HISS run on N replacing O near the interface of an amorphous HfO2 layer on amorphous In3GaZn2O8, interface 1, depth 0.5 Å into a-In3GaZn2O8, CN(Ga) = 1, CN(Hf) = 1, CN(Zn) = 1 (remark: one site in one model; includes a wider rearrangement of the stack; not converged with the cell's size; the same calculation in HSE06 missed its lab check) finished: (+5/0) charge transition level above the a-In3GaZn2O8 VBM = 2.01 eV
RPBE ΔSCF on r2SCAN+rVV10 geometries run on bare Co(0001) slab, surface Co atom (bonded to 9 Co, and to Si of the adsorbate; level with the adsorbate-free surface's top heavy atom; one of 3 alike) beside the adsorbed product of the step SiHMe3 → SiMe3* + H*, surface coverage 1.19 nm⁻² (remark: its lab check passed, but had no case like this; its calibration, in a metal, may not carry over; the product may have lower forms; about the mean of a spin-split line) finished: Co 2p3/2 core-level binding energy relative to EF (calibrated against one experimental peak) = 778.17 eV
transition-state theory on rev-vdW-DF2//r2SCAN+rVV10 run on α-quartz SiO2(10-10) with 7.6 vicinal silanols per nm², etch step (*O)3SiF + Cl2(g) → (*O)2SiClF + *OCl (Cl2 breaking the Si-O back bond), 1.31 nm² supercell (remark: r2SCAN+rVV10 missed its lab check on barriers; a lower path may exist; the reference surface relaxed to a lower form) finished: log10(r/s⁻¹) for barrier crossing per vacant site from the gas at 1 Torr and 25 °C = -53.0, log10(r/s⁻¹) for barrier crossing per vacant site from the gas at 1 Torr and 250 °C = -29.2, log10(r/s⁻¹) for barrier crossing per vacant site from the gas at 1 Torr and 600 °C = -16.3, log₁₀[k(25 °C)/s⁻¹] for reaction from the adsorbed complex = -48.3, log₁₀[k(250 °C)/s⁻¹] for reaction from the adsorbed complex = -22.4, log₁₀[k(600 °C)/s⁻¹] for reaction from the adsorbed complex = -8.6
rev-vdW-DF2 run on inward diffusion of O at the Al/Ru-terminated RuAl(110) surface, 1.3 O atoms/nm², from its most stable site on the surface to that up to 2.15 Å deep (remark: not checked against measurements) finished: Ea (overall, without ZPE) = 2.05 eV, ZPE correction to Ea = -0.02 eV, kinetic prefactor (300 °C) = 7.8e+12 s⁻¹